formula	system	theory	remark	result
bare NiAl(110)	C atom (bonded to 3 H and N) of intact adsorbed HNEtMe, coverage 1.08 per nm²	r2SCAN+rVV10	-	bond length C-H 1.09 Å; bond length C-N 1.48 Å; height above the adsorbate-free surface's top heavy atom 3.0 Å
OH-terminated α-cristobalite SiO2(101) bearing 4.9 single Si–OH groups per square nanometer	C atom (in a molecule with no bond to the surface; bonded to H, O and C) of intact adsorbed benzaldehyde, coverage = 0.61/nm2	r2SCAN on r2SCAN+rVV10 geometries	less sure, as electrons probably drifted into a level that the hole pulls down	Bader charge of C (with the core hole, counting its charge) -0.15 e; adsorbate's gain of Bader electrons with the core hole (which overstates the charge transfer) 0.12
the gas-phase dissociative electron attachment e⁻ + Ir(SiH3)(CO)4 → Ir(CO)4 + SiH3⁻	-	PBE0-D3(BJ)//ωB97X-D3(BJ)	not checked against measurements	thermochemical threshold energy at 0 K 1.50 eV
perovskite SrTiO3 with 1 Mg for Sr in 4 formula units	stress-free, space group Pm, pseudocubic axes a ≤ b ≤ c	LDA	not checked against measurements	lattice constant a 3.803 Å; lattice constant b 3.807 Å; lattice constant c 3.907 Å; volume per formula unit 56.55 Å³; mean bond angle at the anions that join octahedra 159.0 degrees; largest deviation of a cell angle from 90° 1.3 degrees
C–H activation step 1,3-CHD(ad) → c-CH2CHCHCHCHCH(ad) + H(ad) on ruthenium (10-15)	chd: 1,3-cyclohexadiene	harmonic transition-state theory on RPBE//rev-vdW-DF2	-	log10 of the forward rate constant in s⁻¹ (200 °C) 10.1; log10 of the forward rate constant in s⁻¹ (300 °C) 10.6; log10 of the forward rate constant in s⁻¹ (400 °C) 10.9; log10 of the backward rate constant in s⁻¹ (300 °C, per site at unit coverages) 6.7; log10 of the reaction probability per collision from the gas (300 °C) 0.0
clean Ir(111)	F atom (bonded to Ir of the surface) of reacted SF4 (split into F3S (on Ir) and F (on Ir)), coverage = 0.98/nm2	RPBE ΔSCF on r2SCAN+rVV10 geometries	not checked against measurements; other products may be lower	core-level F 1s binding-energy shift (relative to F bonded to S in gaseous SF4, the mean over its unlike such atoms, after adding the adsorbate-free surface's work function) -6.53 eV
low-density amorphous InGaZnO4 (4.75 g/cm³)	O atom (bonded to 2 In and 1 Ga; 3.19 Å from the defect) at interstitial H (charge -1; as H on metal; nearest metals In at 1.7 Å, In at 3.0 Å, Ga at 3.2 Å, In at 3.3 Å and Zn at 3.6 Å)	LAK on r2SCAN geometries	such values missed their lab check; a learned potential made the glass; usually not the lowest form at this charge	quadrupole coupling C_Q of ¹⁷O 5.73 MHz
interstitial Pt in amorphous Ti37Al27C36	initial guess: largest voids, structure relaxed, mean across sites	r2SCAN	this method missed its lab check; a learned potential made the glass; single hops understate the barrier to diffusion	barrier of the easiest single hop 0.76 eV; solution energy at the easiest hop's saddle (against bulk Pt) -0.79 eV
splitting of the adsorbed amidinate complex Ni(CH3NC(CH3)NCH2)(Me-amd) into Ni(Me-amd) and CH3NC(CH3)NCH2 adsorbates on NiSi(111) terminated by nickel and silicon	Me-amd: N,N'-dimethylacetamidinate	RPBE//rev-vdW-DF2	the barrier may be far too high, as the path may not begin at the reactant's lowest pose	activation barrier from the adsorbed reactant 0.81 eV
gaseous B(hmds)3	hmds: bis(trimethylsilyl)amido	PBE0-D3(BJ)	-	B-N distance (centre to ligand) 1.474 Å; intrinsic atomic orbital charge on the central B 0.43 e; Bader charge on the central B 2.25 e
Au_i in a-Si:H ([H] = 10 at.%)	charge state +1, averaged over the lowest-energy site in each cell	r2SCAN	a learned potential made the glass	net spin moment 0 μB
pair of neutral Li and Rh atoms in vacuum	different orbitals for different spins, lowest state found	scalar-relativistic r2SCAN	-	expectation value of S² (1.4 Å apart) 0.00; expectation value of S² (1.5 Å apart) 2.00; expectation value of S² (1.6 Å apart) 2.00; expectation value of S² (1.8 Å apart) 2.02; expectation value of S² (2 Å apart) 2.01